HSE06-D3(BJ)//r2SCAN+rVV10 with a CCSD(T) cluster correction gives the etch step (*Si)(*SiH)SiF2 + HCl(g) → (*Si)SiClF2 + *SiH2 (HCl breaking the Si-Si chain bond; once the site has reacted with 1 HF) on H/Si(110) at a coverage of one H on every top-layer Si atom (A<sub>cell</sub> = 1.25 nm²) (remark: not checked against measurements) an initial-state adsorption energy E<sub>ad</sub> (negative for binding) of -0.19 eV and a product energy relative to the separated reactants of 0.06 eV.